Simulation summary

crystal & system & functional & average N–C bond length over 2 bonds to the defect N [Å] \\
\hline
diamond (C) & silicon–nitrogen complex (Si$_{\mathrm{C}}$–N$_{\mathrm{C}}$), defect charge 0, Cs point symmetry & RPBE at r2SCAN's lattice & 1.440 \\